Task: estimate the PBE0-D3(BJ)//ωB97X-D3(BJ) result for gaseous MoCl5 (name: molybdenum pentachloride) (remark: not checked against measurements).
Answer: ionisation energy (vertical) 9.25 eV, adiabatic ionization energy 9.17 eV, EA (vertical) 3.75 eV, adiabatic electron affinity EA_ad 4.10 eV and vertical photodetachment energy of the anion 4.24 eV

Task: estimate the RPBE on rescaled rev-vdW-DF2 geometries result for F-doped Pd(111) (one substitutional F in the topmost layer) (F relaxes off the site) (remark: the same calculation in rev-vdW-DF2 missed its lab check on pure metals).
Answer: substitution energy of F for Pd (F referenced to gas-phase HF minus ½ H$_{2}$, Pd to solid Pd) 1.26 eV and segregation energy relative to the equivalent site 4.5 Å below the surface (negative if this site is favored) -1.61 eV

Task: estimate the B2GP-PLYP-D3(BJ)//ωB97X-D3(BJ) result for the dipolar dissociation (DD) channel e⁻ + CFClI → Cl⁻ + [CFI]⁺ + e⁻ (gas phase) (remark: not checked against measurements).
Answer: E$_{th}$ (thermochemical, 0 K) 8.43 eV

Task: estimate the HSE06 result for interstitial H next to interstitial H in HfZrO4 in Pc (polar orthorhombic phase, Hf and Zr in alternate (001) planes, charge -1, spin 1/2, about C1 symmetry, nucleus: Zr with 1 H at 2.10 Å and 7 O at 2.10 to 2.37 Å, with the most spin) (remark: hardly checked against measurements for such a metal; this charge is never the stable one; much of the isotropic part may be the PAW potential's error; the isotropic part is numerically unsure by about 3 MHz; the orbital term is left out, and may be large; the isotropic part lacks core polarization).
Answer: ⁹¹Zr isotropic hyperfine coupling constant 28.5 MHz

Task: estimate the HSE06 on r²SCAN geometries result for a Ga atom (neighbours O at 1.83 and 1.89 Å; H at 1.56 Å; nearest metal Zn at 2.54 Å; 1.56 Å from the defect) with the most spin in its sphere at an O vacancy holding one H (charge 0; as H on metal; the missing O was bonded to 1 Ga and 2 Zn; nearest metals Ga at 1.6 Å, Zn at 1.7 Å, Zn at 2.3 Å, Ga at 3.2 Å and Ga at 3.4 Å) in a-GaZnO (Ga:Zn = 1:1) (remark: a learned potential made the glass; this form is never the stable one in HSE06).
Answer: N$_{s}$↑ − N$_{s}$↓ in the atom's PAW sphere 0.040 electrons, l = 1 projected spin population in the atom's PAW augmentation sphere 0.123 electrons and local d spin magnetization in the PAW sphere 0.014 electrons

Task: estimate the transition-state theory on HSE06-D3(BJ)//r²SCAN+rVV10 result for B2H6 adsorbed on 2×1 reconstruction of the Si$_{0.5}$Ge$_{0.5}$ (100) surface terminated with one chlorine per dimerized atom (1.22 nm² cell, gas at 10 Pa) (remark: not checked against measurements; one random arrangement of the alloy).
Answer: log10 of the fractional coverage of physisorbed or chemisorbed intact molecules in equilibrium with the gas at 250 °C, not counting reactions -8.5

Task: estimate the PBE0-D3(BJ) result for gaseous InCl2(NHEt).
Answer: dipole moment 3.29 D, highest occupied molecular orbital (HOMO) energy -7.29 eV, calculated E$_{LUMO}$ − E$_{HOMO}$ 5.25 eV, ZPE correction to the electronic energy 221.2 kJ/mol, standard entropy S° at 298 K 416 J/(mol K) and harmonic vibrational frequency of the most intense IR band 1139 cm^-1

Task: estimate the HISS result for O interstitial near the amorphous HfO$_{2}$/amorphous InGaZnO$_{4}$ interface (1.8 Å into the amorphous HfO2 from interface 1, bonded to 3 Hf at charge +2, bonded to 1 Ga + 2 Hf + 1 In at charge -2) (remark: one site in one model; the defect moves or rebonds away from this site; its depth differs with its charge; the same calculation in HSE06 missed its lab check).
Answer: 0/-2 trap level above the valence band edge of amorphous InGaZnO$_{4}$ 2.56 eV

Q: What does transition-state theory on r²SCAN+rVV10 give for MoF6 adsorbed on a full inhibitor layer of butylphosphonic acid (bound by BuPO3H2 + OH* → PC4H10O3* + H2O; 3.4 per nm²) on a-SiO$_{2}$ (4.1 OH/nm²) (1.45 nm² cell) (remark: not checked against measurements; one patch of a glass that a learned potential made; the slab has a lower form; with estimated vibrations)?
A: The k$_{B}$ T² d ln k$_{des}$/dT for molecular desorption at 400 °C is 0.79 eV, the log10(A$_{des}$ / s⁻¹) for molecular desorption at 400 °C is 16.2, the log10(k$_{des}$/s⁻¹) for molecular desorption at 250 °C is 8.5, the log10(k$_{des}$/s⁻¹) for molecular desorption at 400 °C is 10.3 and the log10(k$_{des}$/s⁻¹) for molecular desorption at 550 °C is 11.3.

Q: What does a mean-field microkinetic model on r²SCAN+rVV10//rev-vdW-DF2 (worse than guessing on published processes) give for thermal ALD of Ru on Ru(0001) from RuH2(PF3)4, then chd (doses: 10 Pa for 2 s then 100 Pa for 10 s, with 5 s purges, chd: 1,3-cyclohexadiene) (remark: this model missed its lab check; no growth of Ru, with solid C favoured; that may be false, as this functional puts deposition too far uphill; the precursor alone deposits more if its residues can form a compound)?
A: The net areal density of Ru atoms added per cycle at 300 °C is 0.00 atoms/nm² and the net areal density of Ru atoms added per cycle at 400 °C is 0.00 atoms/nm².

Task: estimate the RPBE//rev-vdW-DF2 result for Ru(CH3CH(CH2)CH3)F4* dissociation to RuF4* and CH3CH(CH2)CH3* on Al-terminated RuAl(100) (remark: only an estimate, as no saddle converged).
Answer: activation barrier relative to the adsorbed reactant 1.76 eV

Task: estimate the B2GP-PLYP-D3(BJ)//ωB97X-D3(BJ) result for gaseous GeCp2 (name: bis(cyclopentadienyl)germanium) (remark: not checked against measurements).
Answer: ionisation energy (vertical) 7.85 eV, adiabatic IE to a weakly bound cationic complex of fragments 7.31 eV, adiabatic electron affinity (AEA) for forming the rearranged anion 0.19 eV and vertical detachment energy of the rearranged negative ion 1.25 eV